compound; space group; system; method; remark; result
hexagonal ZrRhGa; P-6m2, hexagonal; -; HSE06; -; formation energy -0.90 eV/atom
rhombohedral InSbO2; R-3m, rhombohedral; -; AM05; -; mean atomic volume 16.0 Å³ per atom
rhombohedral MgLa2HfO6; R3, rhombohedral; -; r²SCAN; -; mean atomic volume 13.0 Å³ per atom
tetragonal CHN; -; at 3 GPa; r2SCAN+rVV10; -; mean atomic volume 10.1 Å³ per atom
triclinic ordered Zr0.5Ti0.5Si2; P-1, triclinic; +1.5% shear strain between [100] and [010]; PET-OMAD-S (machine-learned potential); -; "strain energy E_s 0.755 meV atom⁻¹; shear stress component 1.048 GPa"
Ta2AgO6; P-1; -; PBEsol; doubtful: a missing or small moment may come from starting with too little spin, or none; electronic density of states near the Fermi level (within about 0.2 eV) 0.292 states/eV per atom
Cu2MoSe4; I-42m; +3.6% shear strain between [100] and [001]; LDA; -; "strain energy E_s 1.034 meV atom⁻¹; shear stress component 0.431 GPa"
monoclinic CrIBr2; C2, monoclinic; no spin; r²SCAN; doubtful: it includes the strain energy of another functional's geometry; ΔE vs. ferromagnetic start 2417 meV per Cr atom